First-principles data

With r²SCAN, we obtain for Ca1 Na1 Te3 Y1 (P3m1) a rigidity modulus of 18 GPa and a Young's modulus E of 45 GPa. Calculations on Cu1 Ni1 W2 (P-1) with r²SCAN yield a formation energy of 0.06 eV per atom.